Simulation summary

Formula	Symmetry	System	Method	Result
monoclinic In2MoO10Te2	P21/c, #14	Mo_Te, atomic position 4e: 0.39, 0.23, 0.76	r²SCAN+rVV10 with HSE06 band edges	(+1/+2) charge transition level above the VBM 2.18 eV; (+1/+2) charge transition level below the CBM 1.74 eV; (0/+1) charge transition level above the VBM 2.70 eV; (0/+1) charge transition level below the CBM 1.22 eV; (-1/0) charge transition level above the VBM 2.96 eV; (-1/0) charge transition level below the CBM 0.96 eV
monoclinic GaBiY2S6	P21/m, #11	-	r²SCAN+rVV10	1L electron affinity 3.61 eV; single-layer thickness (outermost atoms, center to center) 11.31 Å; d_interlayer (bulk) 10.19 Å; min. interlayer contact length 3.18 Å
tetragonal ZrSiO4	I41/amd, #141	N_O–Y_Zr center	HSE06	association energy for EF = Ev + Eg/2 (positive means attraction) -0.67 eV; association energy for Fermi level at the host's own trapped electron's level (positive means attraction) -0.67 eV; association energy for neutral defects (positive means attraction) 1.52 eV
(1 0 -1) monoclinic AlBiS3 surface	P21/c, #14	terminated by S over S and S	r²SCAN+rVV10	direction-averaged surface stress (tensile positive) 0.3 N/m
monoclinic CuLiCO3	P21/c, #14	Zn_Cu, at the chemical potential limit most favorable to the defect	r²SCAN with HSE06 band edges	E_form at the VBM (q = +1) 0.56 eV; E_form at the VBM (q = 0) 2.29 eV; E_form at the VBM (q = -1) 4.33 eV
Ba3(AsO4)2	R-3m	(10-11) surface, ending in half a plane of Ba over Ba and O, from the bulk band edges	r2SCAN	ionisation energy 4.81 eV
KLuS2	R-3m	(10-11) surface, ending in half a plane of K over S	r2SCAN	E_surf 0.64 J/m2
orthorhombic AlLa3O6	Cmc21, #36	Mg_Al	r²SCAN with HSE06 band edges	unpaired-spin count for q = +1 0.00; unpaired-spin count for q = 0 1; unpaired-spin count for q = -1 0.00